Crystal  Space group  System  Theory  Result  experiment
M'-TaLuO₄  #13  -  r2SCAN  ρ 9.74 g cm⁻³; energy relative to the most stable decomposition products -63 meV atom⁻¹; cohesive energy (E_coh) 7.43 eV atom⁻¹  TaLuO4 (phase not stated): density 9.75 g/cm³
NiSr₂H₄  #12  -  r2SCAN  ρ 3.70 g cm⁻³; energy relative to the most stable decomposition products 49 meV atom⁻¹; cohesive energy (E_coh) 3.03 eV atom⁻¹  -
SnAuCa  #62  -  r2SCAN  ρ 8.24 g cm⁻³; energy relative to the most stable decomposition products 7 meV atom⁻¹; cohesive energy (E_coh) 3.72 eV atom⁻¹; DOS at the Fermi level 0.38 per eV per atom  -
Ni₂U  #227  -  r2SCAN  ρ 13.68 g cm⁻³; cohesive energy (E_coh) 5.13 eV atom⁻¹; DOS at the Fermi level 0.738 per eV per atom  Ni2U (C14, P63/mmc): density 13.46 g/cm³
TiFeCl₅  #12  -  r2SCAN+U+rVV10  ρ 2.89 g cm⁻³; energy relative to the most stable decomposition products 5 meV atom⁻¹  -
EuHBr  #129  -  r2SCAN  ρ 6.21 g cm⁻³; energy relative to the most stable decomposition products -37 meV atom⁻¹; cohesive energy (E_coh) 3.51 eV atom⁻¹  -
Gd₄CO₄  #166  -  PBE  ρ 8.49 g cm⁻³; cohesive energy (E_coh) 6.50 eV atom⁻¹  -
GaGeI3Br2  P-1  no spin  r2SCAN+D4  ρ 4.32 g cm⁻³  -
NaKGeB₃  #166  -  r2SCAN  ρ 2.62 g cm⁻³; energy relative to the most stable decomposition products 80 meV atom⁻¹; cohesive energy (E_coh) 4.15 eV atom⁻¹  -
WLiNaO₄  #63  -  PBE  ρ 4.64 g cm⁻³; energy relative to the most stable decomposition products 21 meV atom⁻¹; cohesive energy (E_coh) 5.57 eV atom⁻¹  -
VBa₂O₄  #139  -  PBE+U  ρ 5.96 g cm⁻³  -
GaScN₂  #156  -  r2SCAN  ρ 5.06 g cm⁻³; energy relative to the most stable decomposition products 191 meV atom⁻¹; cohesive energy (E_coh) 5.34 eV atom⁻¹  -
Co9O  P-3m1  -  PBE  ρ 8.19 g cm⁻³; DOS at the Fermi level 0.88 per eV per atom  -
LuRb₂Br₄Cl  #63  -  PBE  ρ 3.63 g cm⁻³; energy relative to the most stable decomposition products -4 meV atom⁻¹; cohesive energy (E_coh) 3.49 eV atom⁻¹  -
Al₂NbTi₃  #139  -  r2SCAN  ρ 4.86 g cm⁻³; energy relative to the most stable decomposition products 27 meV atom⁻¹; cohesive energy (E_coh) 4.94 eV atom⁻¹; DOS at the Fermi level 0.61 per eV per atom  -
LuOCl  #59  -  r2SCAN+rVV10  ρ 6.12 g cm⁻³; energy relative to the most stable decomposition products 73 meV atom⁻¹; cohesive energy (E_coh) 6.30 eV atom⁻¹  -